Computed values

DFT-r2SCAN run on Mg2SnSiN4 (I-42m) finished: volume = 12.1 Å³ per atom
GW (G₀W₀@r2SCAN) run on AsF4 (P1), at 4.5 GPa finished: calculated smallest direct gap = 8.504 eV
SevenNet-0 (machine-learned potential) run on Ti5Mo3 (Cmmm) finished: formation energy = -0.24 eV per atom
HSE06+D3(BJ) run on ordered PtS1.5Te0.5 (P3m1), +3% biaxial strain in the (0001) plane, other dimensions held (remark: doubtful: it relaxed to a cell whose proportions differ from the given one's by over 8%) finished: density of states within about 0.2 eV of the Fermi level = 0.122 states/eV per atom, energy relative to the unstrained cell = 29.43 meV/atom, mean in-plane stress, positive in tension = 8.128 GPa